{"formula": "La2TaNbO8", "sg": "C2, no. 5", "case": "-2.25% biaxial strain in the (100) plane", "xc": "r²SCAN", "volume [Å3/atom]": 13.5}